{"formula": "TiNbV2O9Cl", "sg": "P4/n, tetragonal", "xc": "r2SCAN+U+rVV10", "cell volume per atom [A^3/atom]": 14.0}
{"formula": "Ca2Cu2Zn intermetallic", "sg": "Immm, orthorhombic", "xc": "GGA-PBEsol", "cell volume per atom [A^3/atom]": 20.1}
{"formula": "copper tantalum tungsten oxide (Cu3Ta6WO19)", "sg": "P63/m, hexagonal", "xc": "r²SCAN", "cell volume per atom [A^3/atom]": 11.7}
{"formula": "Ni4TlPb4Bi8", "sg": "Pm", "xc": "r²SCAN", "cell volume per atom [A^3/atom]": 28.7}
{"formula": "strontium lanthanum zirconium nitride (SrLa8Zr7N16)", "sg": "R-3m, rhombohedral", "xc": "r²SCAN", "cell volume per atom [A^3/atom]": 15.1}
{"formula": "NaScSnO4", "sg": "Pmc21", "xc": "r²SCAN", "cell volume per atom [A^3/atom]": 11.9}
{"formula": "SnGe3Te4", "sg": "R3m", "xc": "r2SCAN+rVV10", "cell volume per atom [A^3/atom]": 28.8}
{"formula": "L21 Co2CrGe", "xc": "r²SCAN", "cell volume per atom [A^3/atom]": 11.5}